DFT results

optB88-vdW//r2SCAN+rVV10 gives the reaction OH* + pyrrole → NC4H4* + H2O on amorphous SiO$_{2}$ with 4.1×10¹⁴ OH/cm² (lateral cell area: 1.45 nm²) (remark: r2SCAN+rVV10 missed its lab check on barriers; an approximate top, which may be no true saddle; one patch of a glass that a learned potential made; the slab has a lower form) a transition-state energy (relative to the separated reactants) of 0.69 eV.